Computed values

When a surface O atom (bonded to 2 La, and to C of the adsorbate; 1.6 Å above the adsorbate-free surface's top heavy atom) beside reacted hexafluorobutadiene (split into 3 × F (on La) and C4F3 (on La and O)) on bare hexagonal La2O3(0001) (coverage 0.83 per nm²) is calculated with r²SCAN+rVV10 (remark: other products may be lower), the shortest O–La bond length is 2.69 Å, the longest O-La bond distance is 3.07 Å and the r(O_surf–C_ads) is 1.21 Å.